crystal; symmetry; system; functional; result
InGaZnO₄; P2/m; Al_Ga–Oᵢ center, Ga and Zn ordered in rows, charge +1, spin 1/2, about Cs symmetry, nucleus: In with 6 O at 2.09 to 2.27 Å, 3.01 Å from the atom with the most spin, mean of 2 alike; DD-PBE0 on HSE06 geometries; "indium-115 quadrupole coupling constant eQV_zz/h 187 MHz; net spin within the atom's Voronoi cell 0.004 electrons"
bixbyite In₂O₃; -; Fᵢ center, charge 0, spin 1/2, about C1 symmetry, nucleus: In with 6 O at 2.16 to 2.26 Å and 1 F at 2.17 Å, 2.17 Å from the atom with the most spin; HSE; "indium-115 quadrupole coupling constant eQV_zz/h -105 MHz; electric field gradient asymmetry parameter 0.56; net spin within the atom's Voronoi cell -0.004 electrons; integrated s spin density inside the atomic PAW sphere -0.003 electrons; p-projected spin magnetization within the atom's PAW sphere -0.004 electrons"